Calculated properties

Crystal & Space group & Case & Functional & Remark & Result & experiment \\
\hline
BP & - & sheet & LDA & - & VBM depth below vacuum 5.41 eV & - \\
Al6N5P & #156 & - & PBE & - & ΔEf -1.13 eV/atom & - \\
RbAlHf2S5O & #38 & - & PBE & - & ΔEf -1.51 eV/atom & - \\
hexagonal zinc selenide & - & -1% biaxial strain in the (0001) plane & Stillinger-Weber (force field) & - & ΔE vs. the undeformed cell 1.580 meV/atom; average of the two in-plane principal stresses (tension taken as positive) -1.107 GPa & - \\
FeCoB2 & I-4m2 & -2.25% biaxial strain in the (001) plane, other dimensions held & LDA & - & net spin moment 0.35 μB per atom & - \\
SiGe & P3m1 & - & PBEsol0 & - & calculated energy band gap 1.60 eV & Si0.5Ge0.5 (alloy, amorphous): optical gap = 1.43 eV (film, hydrogenated a-Si,Ge:H, about 50 at.% Ge, magnetron sputtered, Tauc plot) \\
Fe2MnNiB2 & #42 & - & PET-OMat-S (machine-learned potential) & - & compression modulus 224 GPa & - \\
cubic perovskite SrTaO3 & #221 & - & RPBE & doubtful & mean density of states in a window of roughly ±0.2 eV centred on EF 0.227 states/eV per atom & - \\
WCr3O12 & #6 & - & WC & - & CBM effective mass 1.76 mₑ & - \\
LiAgTa2O6 & #146 & -0.5% biaxial strain in the (0001) plane & PBEsol & doubtful & hole effective mass (harmonic mean over directions) 1.800 mₑ & - \\
Mo3ReS8 & #25 & +1.6% biaxial strain in the (010) plane & r2SCAN+D3(BJ) & - & atomic volume 18.2 Å^3/atom & - \\
ordered Mg0.25Zn0.75O & #38 & - & PBE & without LO-TO splitting & maximum zone-center phonon frequency (no LO-TO splitting) 560 cm^-1 & - \\
Sn3Pb3Si2 & Pmm2 & - & PBEsol & - & d_max from Pb to its first coordination shell 2.967 Å & - \\
molybdenum ditelluride & - & 2D sheet, +3% uniaxial strain in its plane, at right angles to a shortest lattice vector & HSE06@PBE & - & calculated energy band gap 1.57 eV & - \\
Co3NiGeSi3 & #146 & - & PET-OMat-S (machine-learned potential) & - & ΔEf -0.46 eV/atom & - \\
R8 germanium & #148 & +2% biaxial strain in the (0001) plane & PET-OMAD-S (machine-learned potential) & - & ΔE vs. the undeformed cell 5.889 meV/atom; average of the two in-plane principal stresses (tension taken as positive) 2.230 GPa & - \\
Cd3Ga2SnO8 & #8 & +1.2% biaxial strain in the (001) plane & LDA & doubtful & hole effective mass (harmonic mean over directions) 1.841 mₑ & - \\
VPd2Te4Se2 & #156 & - & PBE+D3(BJ) & - & atomic volume 22.6 Å^3/atom & - \\
WMo2ReS8 & Imm2 & +1.6% biaxial strain in the (010) plane & GFN1-xTB (tight binding) & doubtful: it relaxed to a cell whose proportions differ from the given one's by over 8% & atomic volume 17.9 Å^3/atom & - \\
NiCd4 & I4/mmm & - & PBEsol & - & mean density of states in a window of roughly ±0.2 eV centred on EF 0.468 states/eV per atom & - \\
BaPbZrHfO6 & Pmm2 & - & HSEsol & - & calculated Eg^dir 5.047 eV & - \\
CuCaP & P-62m & - & PET-OMAD-S+D3(BJ) (machine-learned potential) & - & compression modulus 97 GPa & - \\
TiZr2O6 & #71 & at 2.5 GPa & WC & - & calculated energy band gap 1.87 eV & - \\
Pb4NF4Cl & #8 & - & LDA & - & atomic volume 19.7 Å^3/atom & - \\